r2SCAN+rVV10 predicts that one Ru atom on a free-standing 1H-MoTe2 sheet with an O impurity on one Te site of the upper surface (at the lowest-energy site) has an out-of-plane position relative to the sheet center plane of -0.61 Å and a Bader charge on the Ru atom of -0.28 e.